Computed values

- HgMg₃S₂Se₂ (Pmm2, No. 25): mBEEF electron band mass 0.27 mₑ
- AsBiSr₂Zn (P2₁/m, No. 11): r²SCAN directionally averaged hole effective mass (harmonic mean) 0.104 mₑ
- CaN6 (P21/m): HSEsol+SOC volume 12.8 A^3/atom
- Ca₂NO₃Ta (Cmcm, No. 63): HSE volume 13.6 A^3/atom
- SrPd2As2 (I4/mmm): GGA-PBEsol volume 19.4 A^3/atom
- AlAsBGa₂N₃ (Pm, No. 6): MACE-MPA-0 (machine-learned potential) volume 12.4 A^3/atom
- ZrIr2Zn (P4/mmm), +0.75% biaxial strain in the (110) plane: r²SCAN theoretical energy band gap 0.00 eV
- ClF₆Rb (R3̄m, No. 166): PET-MAD-S 1.6 (machine-learned potential) elastic stiffness c44 2.20 GPa, Poisson's ratio from the Hill-averaged bulk and shear moduli 0.342, polycrystalline longitudinal elastic wave velocity vl 3.050 km s⁻¹, S-wave velocity of the polycrystalline material 1.495 km s⁻¹, ΘD (elastic) 200.4 K
- Bi₂IrLiO₆ (R3, No. 146): GGA-PBEsol formation enthalpy -1.23 eV/atom
- CdHfN₂ (R3̄m, No. 166): DFT-LDA volume 12.1 A^3/atom
- CdHgTe₄Zn₂ (Pm, No. 6): Stillinger-Weber (force field) bulk modulus K 48 GPa
- AuSnSr (P6₃/mmc, No. 194): r²SCAN DOS near EF (about ±0.2 eV) 0.829 states/eV per atom, Drude ħω_p (rms average over x, y and z) 4.506 eV, unscreened plasma energy in the basal plane 4.579 eV, ωp ∥ c 4.357 eV, ⟨ρλ⟩ (orientational average) 13.27 10⁻¹⁶ Ω m², basal-plane ρλ 15.33 10⁻¹⁶ Ω m²
- KMgAuSe2 (P2/c): HSE theoretical direct gap Eg,dir 3.233 eV
- Bi₂CsRbS₄ (C2, No. 5): rev-vdW-DF2 volume 34.6 A^3/atom
- MgIn2S4 (P-42m): AM05 theoretical energy band gap 1.75 eV
- BeCd₂Se₃ (Cc, No. 9): DFT-LDA electron band mass 0.12 mₑ